First-principles data

| crystal | symmetry | method | total EPC strength λ | electronic mean free path at room temperature [nm] |
|---|---|---|---|---|
| LaYPtPd | #38 | DFT (r2SCAN) | 0.343 | 6.861 |